DFT results

Crystal & Space group & System & lab value & Method & Remark & Result \\
\hline
hexagonal Ti3Ir2NiAl3 & P-62m & +3% (0001) biaxial strain & - & DFT (r2SCAN) & - & DOS near EF (about ±0.2 eV) 0.359 states/eV per atom; strain energy per atom 26.96 meV atom⁻¹; ⟨σ∥⟩ (tension positive) 9.402 GPa \\
tetragonal BaHfPb2O6 & P4mm & - & - & DFT (r2SCAN) & without LO-TO splitting & highest Γ-point phonon frequency 701 cm⁻¹ \\
SnSi4Ge2C & Pm & - & - & hybrid DFT (HSE06) & - & volume per atom 19 Å^3/atom \\
triclinic CsSnGaF6 & P1 & uniaxially strained by -2.4% along [001] & - & DFT (PBEsol) & - & lowest zone-centre optic mode frequency (negative when imaginary) 45.93 cm⁻¹ \\
SnGe & Pmma & at 6 GPa & - & DFT (r2SCAN) & - & unit cell dimension a 4.172 Å; unit cell dimension b 4.213 Å; unit-cell parameter c 5.994 Å; crystallographic density Dx 6.030 g/cm³; mean distance to the closest neighbouring atom 2.518 Å; shortest center-to-vertex distance in the Sn coordination polyhedron 2.576 Å \\
rhombohedral In3Al2P2Sb3 & R3m & -3% (0001) biaxial strain & - & DFT (PBEsol) & - & volume per atom 27 Å^3/atom \\
MgCd2Se3 & Cmc21 & +2% biaxial strain in the (001) plane & - & hybrid DFT (HSE06) & - & calculated bandgap energy 2.1 eV \\
rhombohedral Mg4SSeTe2 & R3m & - & - & rMS-RPBEl & doubtful: it includes the strain energy of another functional's geometry & ΔEf -1.1 eV per atom \\
MgScAuCu & F-43m & - & - & HSE12s & - & volume per atom 18 Å^3/atom \\
orthorhombic BaCa2S3 & Immm & - & - & DFT (PBEsol) & - & ΔEf -2.1 eV per atom \\
Ca3N2 & P-3m1 & +2.4% biaxial strain in the (10-10) plane, other dimensions held & unstrained Ca3N2 (α, anti-bixbyite, Ia-3): band gap = 1.55 eV & TPSSh & - & calculated direct gap Eg,dir 2.216 eV; strain energy per atom 7.829 meV atom⁻¹; ⟨σ∥⟩ (tension positive) 3.175 GPa \\
rhombohedral Hf4Mo & R-3m & - & - & DFT (PBEsol) & - & bulk modulus B 129 GPa \\